First-principles data

compound	space group	theory	result
Ru3Nb2Ti3	Cmmm	r2SCAN meta-GGA	a-axis lattice constant 6.273 Å; b 8.743 Å; unit-cell edge length c 4.499 Å; theoretical density 8.515 g/cc; average nearest-neighbour interatomic distance 2.687 Å; minimum first-shell distance around Ru 2.684 Å
L21 AlFeNi2	-	PET-OMat-S (machine-learned potential)	atomic volume 11.8 Å^3/atom